Simulation summary

Within harmonic transition-state theory on RPBE//rev-vdW-DF2, adsorbed HI + adsorbed O → adsorbed OH + adsorbed I over Ru(0001) is found to have a common logarithm of the rate constant of the forward reaction in s⁻¹ per site, at 200 °C and unit coverages of 11.6, a common logarithm of the rate constant of the forward reaction in s⁻¹ per site, at 300 °C and unit coverages of 11.7, a common logarithm of the rate constant of the forward reaction in s⁻¹ per site, at 400 °C and unit coverages of 11.8 and a common logarithm of the rate constant of the back reaction in s⁻¹ per site, at 300 °C and unit coverages of -0.6.